Crystal & Symmetry & Method & net magnetization [μB per atom] \\
\hline
triclinic Li$_{2}$(NH$_{3}$)CN$_{2}$ & P1, #1 & r2SCAN+rVV10 & 0.0 \\
hexagonal MgZnGa & P6$_{3}$mc, #186 & r2SCAN & 0.0 \\
CoTaO₄ & I4₁md & r2SCAN & 0.0 \\
monoclinic RbGeBr$_{3}$ & P2$_{1}$, #4 & r2SCAN+rVV10 & 0.0 \\
NaCd3 & Pm-3m & PBE & 0.0 \\
tetragonal Ca$_{2}$NH & I4$_{1}$/amd, #141 & r2SCAN+D3 & 0.0 \\
hexagonal CaZnPCl & P6$_{3}$mc, #186 & HSE06 & 0.0 \\
orthorhombic LuBO$_{3}$ & Cmcm, #63 & r2SCAN & 0.0 \\
tetragonal Na$_{3}$Sn$_{2}$Bi & P4/mmm, #123 & r2SCAN+rVV10 & 0.0 \\
rhombohedral Pd$_{4}$ZnAl$_{3}$ & R3, #146 & r2SCAN & 0.0 \\
orthorhombic GeSiAsH & Pnma, #62 & r2SCAN+D4 & 0.0 \\
rhombohedral GaGeS & R-3m, #166 & HSE06+D3 & 0.0 \\